First-principles data

* cubic BaCd intermetallic in No. 221: r2SCAN meta-GGA magnetization M 0.0 μB per atom
* orthorhombic barium strontium gold nitride (BaSrAuN) in No. 63: r2SCAN meta-GGA magnetization M 0.0 μB per atom
* tetragonal magnesium platinum gallium germanide (Mg₄Pt₂GaGe) in No. 115: r2SCAN meta-GGA magnetization M 0.0 μB per atom
* Ca4Al6O12S in I-43m: r2SCAN meta-GGA magnetization M 0.0 μB per atom
* orthorhombic La₂MnO₂Se₂ in No. 36: r2SCAN meta-GGA magnetization M 0.0 μB per atom
* orthorhombic sodium molybdenum oxide (Na₂Mo₂O₇) in No. 64: HSE06 hybrid DFT magnetization M 0.0 μB per atom
* tetragonal AsCd₂I in No. 122: r2SCAN meta-GGA magnetization M 0.0 μB per atom
* orthorhombic Ag₂GeS₂Te in No. 36: HSE06+D3 magnetization M 0.0 μB per atom
* rhombohedral ordered Bi₂Se₁.₅S₁.₅ in No. 160: r2SCAN+rVV10 magnetization M 0.0 μB per atom
* tetragonal Pt₅Zn₂Sn intermetallic in No. 139: r2SCAN meta-GGA magnetization M 0.0 μB per atom
* tetragonal NaCaBi₂ intermetallic in No. 123: r2SCAN meta-GGA magnetization M 0.0 μB per atom
* PbB2Se4 in Pmna: HSE06 hybrid DFT magnetization M 0.0 μB per atom
* orthorhombic CaYCu₃ intermetallic in No. 63: r2SCAN meta-GGA magnetization M 0.0 μB per atom
* orthorhombic bismuth molybdenum oxide (BiMoO₄) in No. 63: vdW-DF3-opt2 magnetization M 0.0 μB per atom
* orthorhombic GaPSi in No. 44: r2SCAN+rVV10 magnetization M 0.0 μB per atom
* tetragonal calcium lanthanum nitride (CaLa₄N₄) in No. 87: r2SCAN meta-GGA (remark: the magnetic order is undecided) magnetization M 0.1 μB per atom